First-principles data

formula; symmetry; system; theory; remark; result
monoclinic TiMo4S8Se2; Cm, #8; nanosheet, 2 layers; HSE06+D3(BJ); -; density of states within about 0.2 eV of the Fermi energy 0.219 states/eV per atom
GaAl3P2As2; Amm2; neutral P-on-Ga antisite, 32-atom cell; PBEsol; doubtful; "M_tot per cell 0.170 Bohr magnetons; largest local magnetic moment (spin contribution) 0.019 Bohr magnetons"
CuPt7Au; Imm2; -; PET-OMAD-S (machine-learned potential); -; volume 15 Å³ per atom
rhombohedral Sc2Te3; R-3c, #167; (0001) surface plane, 9.9 Å film; LDA; -; calculated electronic band gap 0.7 eV
tetragonal Hg2Zn3S4Se; I-4m2, #119; (100) surface plane, 3.9 Å film; LDA; -; ionisation energy 5.9 eV
Au7Ag3Sn2; P2/m; Bi substituting for Sn, 1 in 4; OFR2; doubtful: it includes the strain energy of another functional's geometry; substitutional energy 0.4 eV
monoclinic La6SiP2Se3; C2/m, #12; neutral P-site vacancy (VP), 36-atom cell; r2SCAN; -; "mean radial displacement of the defect's first coordination shell (positive outward) 0.081 angstrom; largest displacement of a host atom 0.093 angstrom"
tetragonal YPd5Al2; I4/mmm, #139; (100) surface plane, 8.2 Å film; BEEF-vdW; doubtful; density of states within about 0.2 eV of the Fermi energy 0.402 states/eV per atom
hexagonal Mg3Y3Pd2Au; P-62m, #189; (10-10) surface plane, 19.3 Å film; HSE06; -; density of states within about 0.2 eV of the Fermi energy 0.676 states/eV per atom
orthorhombic Sr2PdAuZn2; Pmc2_1, #26; -; HSE06; -; volume 24 Å³ per atom
orthorhombic Pd2Ge3; Pnma, #62; (001) surface plane, 6.3 Å film; HSE06; doubtful: it includes the strain energy of another functional's geometry; surface energy σ 1.0 J/m^2
orthorhombic Fe4OF7; Imm2, #44; Os dopant on a Fe site (OsFe) (site 1 of 3), 1 in 12; PBEsol; -; "lattice constant a 5.665 angstrom; cell length b 7.106 angstrom; lattice parameter c 6.863 angstrom; doped-site bond distance d_avg, averaged over the 6 nearest neighbours 2.017 angstrom; volume change per atom 0.779 %"
TiSiO4; P21/c; -; LDA; -; calculated electronic band gap 1.4 eV
orthorhombic CdGaNO; Pca2_1, #29; (010) surface plane, 13.8 Å film; HSE06; -; calculated electronic band gap 1.8 eV
cubic Hf6PtSn; Pm-3, #200; Cu dopant on a Pt site (CuPt), 1 in 4; r²SCAN+SOC; -; density of states within about 0.4 eV of the Fermi energy 0.855 states/eV per atom
orthorhombic WMo2Ge6; Immm, #71; -; HSE06; doubtful: it includes the strain energy of another functional's geometry; heat of formation -0.1 eV/atom